H interstitial adjacent to the In-terminated InAs(001)/Al2O3 interface (2.1 Å into the InAs from interface 2, the lower cation-terminated (001) face of InAs against Al2O3, bonded to 1 As at charge +1, bonded to 1 In at charge -1) was studied in TASK (remark: one site in one model; a metastable level in HSE06; includes a wider rearrangement of the stack; not converged with the cell's size; a charge may be bound only by the small cell; the same calculation in HSE06 missed its lab check), where its transition level above valence band of InAs (0/-1) equals 0.23 eV.